DFT results

compound	space group	method	states at Fermi level [per eV per atom]
V2MoO5	C2/c	r2SCAN+U	0.125
Mo₂Sb₃P₂	Pmm2, no. 25	r2SCAN+rVV10	0.49